DFT results

* SnPt5Pd6 (Cmmm): r²SCAN imaginary part of the dielectric constant due to interband transitions at 3 eV 11, imaginary part of the dielectric constant due to interband transitions at 5 eV 4.9
* U2AgNa3Te6 (C2/m): r2SCAN+rVV10 electron effective mass along a 1.4 m_0, b-axis electron effective mass 2.7 m_0, effective mass of electrons along the ab-plane normal 34 m_0